formula & space group & case & theory & remark & minimum Co–O interatomic distance in charge state -2 [Å] & Co dopant offset from the lattice site at q = -2 [Å] \\
\hline
ZrSiO4 & I41/amd & Co on Si's site & HSE06 & this charge state isn't settled & 1.87 & 0.00 \\